crystal & case & method & result \\
\hline
atomic N adsorbed on bare Ni(111) & coverage 1.20 per nm² & r2SCAN+rVV10 & min. d(N–Ni), adsorbate N to surface Ni 1.75 Å \\
CH3N(CH3)CHCHN(CH3)CH3 on Ni-terminated δ-Ni2Si(100), indexed with b < a < c & - & rev-vdW-DF2 & minimum bond length from adsorbed-species nitrogen to surface nickel 2.08 Å; minimum bond length from adsorbed-species carbon to surface nickel 2.05 Å; longest C-N bond length in the adsorbate 1.49 Å; d(C–C) in the adsorbate 1.42 Å; C–H bond length in the adsorbate 1.14 Å \\